Simulation summary

Compound & Space group & System & Theory & Remark & Result \\
\hline
Mn2FeCo & Pmmm, #47 & +0.5% biaxial strain in the (001) plane & MEAM (force field) & doubtful: it relaxed to a cell whose proportions differ from the given one's by over 8% & E_strained − E_unstrained 0.549 meV/atom; mean biaxial stress (tension positive) 1.482 GPa \\
Mg2ZnO3 & P-3m1, #164 & -3.6% uniaxial strain along [0001] & SevenNet-l3i5+D3(BJ) (machine-learned potential) & - & E_strained − E_unstrained 9.508 meV/atom; uniaxial stress (tension positive) -8.764 GPa \\
Cd2SeTe & R3m & -2% biaxial strain in the (0001) plane & PET-OMAD-S (machine-learned potential) & - & E_strained − E_unstrained 5.986 meV/atom; mean biaxial stress (tension positive) -1.553 GPa \\
Mg3ZnO4 & Cmmm & -2.4% uniaxial strain along [010] & PET-OMat-S (machine-learned potential) & - & E_strained − E_unstrained 3.491 meV/atom; uniaxial stress (tension positive) -4.908 GPa \\
GeSSe & P3m1 & -2.4% biaxial strain in the (0001) plane & PBE+D3 & - & E_strained − E_unstrained 11.19 meV/atom; mean biaxial stress (tension positive) -3.513 GPa \\
zirconium silicon sulfide (ZrSiS) & P4/nmm, #129 & +2.4% biaxial strain in the (001) plane, other dimensions held & PBEsol & - & E_strained − E_unstrained 19.21 meV/atom; mean biaxial stress (tension positive) 7.639 GPa \\
brannerite-type ZnV2O6 & C2/m & -1.6% biaxial strain in the (001) plane & PBEsol & - & E_strained − E_unstrained 3.383 meV/atom; mean biaxial stress (tension positive) -2.966 GPa \\
Li2CoMn3O8 & R3m & +1% biaxial strain in the (0001) plane & SevenNet-0 (machine-learned potential) & - & E_strained − E_unstrained 1.392 meV/atom; mean biaxial stress (tension positive) 2.141 GPa \\